Task: estimate the HSE06 with spin–orbit coupling result for n-type carriers in cerium(IV) silicate (CeSiO4) (No. 141) (remark: The electrons are so heavy that they may hop rather than move in bands, which the calculation assumes).
Answer: Seebeck coefficient at 300 K (doping 1e+18 per cm³) -843 μV/K, Seebeck coefficient at 300 K (doping 1e+19 per cm³) -644 μV/K, Seebeck coefficient at 300 K (doping 1e+20 per cm³) -446 μV/K and Seebeck coefficient at 300 K (doping 1e+21 per cm³) -248 μV/K

Task: estimate the r2SCAN with spin–orbit coupling result for n-type carriers in Ag5LaBa2S6 (No. 12).
Answer: Seebeck coefficient at 300 K (doping 1e+21 per cm³) -19 μV/K

Q: What does HSE06 with spin–orbit coupling give for positive charge carriers (holes) in C4H2KN3O (No. 14) (remark: The holes are so heavy that they may hop rather than move in bands, which the calculation assumes)?
A: The Seebeck coefficient at 300 K (doping 1e+18 per cm³) is 805 μV/K, the Seebeck coefficient at 300 K (doping 1e+19 per cm³) is 606 μV/K, the Seebeck coefficient at 300 K (doping 1e+20 per cm³) is 407 μV/K and the Seebeck coefficient at 300 K (doping 1e+21 per cm³) is 206 μV/K.

Q: What does HSE06 with spin–orbit coupling give for positive charge carriers (holes) in NiTa2Se7 (No. 12)?
A: The Seebeck coefficient at 300 K (doping 1e+18 per cm³) is -6 μV/K, the Seebeck coefficient at 300 K (doping 1e+19 per cm³) is -6 μV/K, the Seebeck coefficient at 300 K (doping 1e+20 per cm³) is -4 μV/K and the Seebeck coefficient at 300 K (doping 1e+21 per cm³) is 27 μV/K.